[r²SCAN] VW7 [P4/mmm]: Im ε_inter at ħω = 0.5 eV = 18, Im ε_inter at ħω = 0.75 eV = 23, Im ε_inter at ħω = 1 eV = 30, Im ε_inter at ħω = 1.25 eV = 32, Im ε_inter at ħω = 1.5 eV = 30, Im ε_inter at ħω = 2 eV = 24
[r²SCAN] Mg8NiGa2 [C2/m]: Im ε_inter at ħω = 0.5 eV = 72, Im ε_inter at ħω = 0.75 eV = 40, Im ε_inter at ħω = 1 eV = 35, Im ε_inter at ħω = 1.25 eV = 43, Im ε_inter at ħω = 1.5 eV = 49, Im ε_inter at ħω = 2 eV = 32
[r2SCAN+rVV10] NiBa2P2 [C2/m, no. 12]: Im ε_inter at ħω = 0.5 eV = 19, Im ε_inter at ħω = 0.75 eV = 11, Im ε_inter at ħω = 1 eV = 7.3, Im ε_inter at ħω = 1.25 eV = 12, Im ε_inter at ħω = 1.5 eV = 13, Im ε_inter at ħω = 2 eV = 8.3
[r²SCAN] BiPd3Sr2 [R-3m, no. 166]: Im ε_inter at ħω = 3 eV = 6.0, Im ε_inter at ħω = 5 eV = 5.9
[r²SCAN] AlHf4GeC2 [P-6m2, no. 187]: Im ε_inter at ħω = 3 eV = 13, Im ε_inter at ħω = 5 eV = 8.1
[r²SCAN] NiTiB3 [Cmcm, no. 63]: Im ε_inter at ħω = 3 eV = 16, Im ε_inter at ħω = 5 eV = 8.9
[r2SCAN+rVV10] MgY3Ba3Se8 [R-3m, no. 166]: Im ε_inter at ħω = 0.5 eV = 1.5, Im ε_inter at ħω = 0.75 eV = 0.22, Im ε_inter at ħω = 1 eV = 0.07, Im ε_inter at ħω = 1.25 eV = 0.16, Im ε_inter at ħω = 1.5 eV = 0.77, Im ε_inter at ħω = 2 eV = 0.20
[r²SCAN] Ru2HoSi2 [I4/mmm, no. 139]: Im ε_inter at ħω = 0.5 eV = 37, Im ε_inter at ħω = 0.75 eV = 31, Im ε_inter at ħω = 1 eV = 20, Im ε_inter at ħω = 1.25 eV = 15, Im ε_inter at ħω = 1.5 eV = 9.5, Im ε_inter at ħω = 2 eV = 15
[r²SCAN] Sn7YLa2 [Cmmm, no. 65]: Im ε_inter at ħω = 3 eV = 17, Im ε_inter at ħω = 5 eV = 6.8
[r²SCAN] Cu4Zr3Si4 [Immm, no. 71]: Im ε_inter at ħω = 3 eV = 14, Im ε_inter at ħω = 5 eV = 12
[r²SCAN] Ni3Hf4P8 [P-4m2, no. 115]: Im ε_inter at ħω = 3 eV = 16, Im ε_inter at ħω = 5 eV = 9.8
[r²SCAN] GaZrRu2 [Fm-3m, no. 225]: Im ε_inter at ħω = 3 eV = 16, Im ε_inter at ħω = 5 eV = 13
[r²SCAN] Ir2La3Ca [Ibam, no. 72]: Im ε_inter at ħω = 3 eV = 13, Im ε_inter at ħω = 5 eV = 7.3
[r²SCAN] CdPd2Ca2 [Immm, no. 71]: Im ε_inter at ħω = 0.5 eV = 41, Im ε_inter at ħω = 0.75 eV = 30, Im ε_inter at ħω = 1 eV = 21, Im ε_inter at ħω = 1.25 eV = 12, Im ε_inter at ħω = 1.5 eV = 10, Im ε_inter at ħω = 2 eV = 9.8
[r²SCAN] Pd5MgCa4 [P4/mmm, no. 123]: Im ε_inter at ħω = 0.5 eV = 52, Im ε_inter at ħω = 0.75 eV = 53, Im ε_inter at ħω = 1 eV = 43, Im ε_inter at ħω = 1.25 eV = 19, Im ε_inter at ħω = 1.5 eV = 11, Im ε_inter at ħω = 2 eV = 6.9
[r²SCAN] ScAuCaSe3 [P2_1/m, no. 11]: Im ε_inter at ħω = 3 eV = 8.9, Im ε_inter at ħω = 5 eV = 7.9
[r²SCAN] NiHf4Si [I422, no. 97]: Im ε_inter at ħω = 3 eV = 13, Im ε_inter at ħω = 5 eV = 7.9
[r²SCAN] Y3CS2 [C2/m, no. 12]: Im ε_inter at ħω = 0.5 eV = 2.9, Im ε_inter at ħω = 0.75 eV = 0.95, Im ε_inter at ħω = 1 eV = 0.75, Im ε_inter at ħω = 1.25 eV = 0.91, Im ε_inter at ħω = 1.5 eV = 1.3, Im ε_inter at ħω = 2 eV = 2.1
[r²SCAN] Ga8AgCu2 [C2/m, no. 12]: Im ε_inter at ħω = 3 eV = 11, Im ε_inter at ħω = 5 eV = 3.9
[r²SCAN] La2RuC4 [Ibam]: Im ε_inter at ħω = 0.5 eV = 17, Im ε_inter at ħω = 0.75 eV = 24, Im ε_inter at ħω = 1 eV = 20, Im ε_inter at ħω = 1.25 eV = 15, Im ε_inter at ħω = 1.5 eV = 13, Im ε_inter at ħω = 2 eV = 13
[r²SCAN] W14VTi [Cmmm, no. 65]: Im ε_inter at ħω = 3 eV = 20, Im ε_inter at ħω = 5 eV = 22
[r²SCAN] AuCu2AsSe4 [I-42m, no. 121]: Im ε_inter at ħω = 0.5 eV = 36, Im ε_inter at ħω = 0.75 eV = 30, Im ε_inter at ħω = 1 eV = 12, Im ε_inter at ħω = 1.25 eV = 7.3, Im ε_inter at ħω = 1.5 eV = 6.0, Im ε_inter at ħω = 2 eV = 8.7
[r²SCAN] Al19Co6Pr2 [C2/m, no. 12]: Im ε_inter at ħω = 0.5 eV = 38, Im ε_inter at ħω = 0.75 eV = 38, Im ε_inter at ħω = 1 eV = 34, Im ε_inter at ħω = 1.25 eV = 31, Im ε_inter at ħω = 1.5 eV = 26, Im ε_inter at ħω = 2 eV = 21
[r²SCAN] La3MgNi3 [Cmcm]: Im ε_inter at ħω = 3 eV = 13, Im ε_inter at ħω = 5 eV = 4.4
[r²SCAN] Sc5Pb3 [P63/mcm]: Im ε_inter at ħω = 0.5 eV = 23, Im ε_inter at ħω = 0.75 eV = 18, Im ε_inter at ħω = 1 eV = 19, Im ε_inter at ħω = 1.25 eV = 22, Im ε_inter at ħω = 1.5 eV = 27, Im ε_inter at ħω = 2 eV = 20
[r²SCAN] Ni3Sb2Te2 [C2/m, no. 12]: Im ε_inter at ħω = 0.5 eV = 76, Im ε_inter at ħω = 0.75 eV = 60, Im ε_inter at ħω = 1 eV = 47, Im ε_inter at ħω = 1.25 eV = 41, Im ε_inter at ħω = 1.5 eV = 31, Im ε_inter at ħω = 2 eV = 17
[r²SCAN] Cu3MgCa3 [Cmcm, no. 63]: Im ε_inter at ħω = 3 eV = 3.8, Im ε_inter at ħω = 5 eV = 2.8
[r²SCAN] ScCuAg [P4/mmm]: Im ε_inter at ħω = 3 eV = 9.4, Im ε_inter at ħω = 5 eV = 8.0
[r²SCAN] Mg17Ba2 [R-3m, no. 166]: Im ε_inter at ħω = 0.5 eV = 101, Im ε_inter at ħω = 0.75 eV = 56, Im ε_inter at ħω = 1 eV = 50, Im ε_inter at ħω = 1.25 eV = 43, Im ε_inter at ħω = 1.5 eV = 36, Im ε_inter at ħω = 2 eV = 15
[r²SCAN] Ga3Ir2Ba [Cmcm, no. 63]: Im ε_inter at ħω = 0.5 eV = 51, Im ε_inter at ħω = 0.75 eV = 52, Im ε_inter at ħω = 1 eV = 42, Im ε_inter at ħω = 1.25 eV = 30, Im ε_inter at ħω = 1.5 eV = 23, Im ε_inter at ħω = 2 eV = 13
[r²SCAN] ordered PdGe0.25Si0.75 [Pm, no. 6]: Im ε_inter at ħω = 3 eV = 14, Im ε_inter at ħω = 5 eV = 9.1
[r²SCAN] InPdNi4 [F-43m, no. 216]: Im ε_inter at ħω = 0.5 eV = 77, Im ε_inter at ħω = 0.75 eV = 44, Im ε_inter at ħω = 1 eV = 34, Im ε_inter at ħω = 1.25 eV = 27, Im ε_inter at ħω = 1.5 eV = 24, Im ε_inter at ħω = 2 eV = 17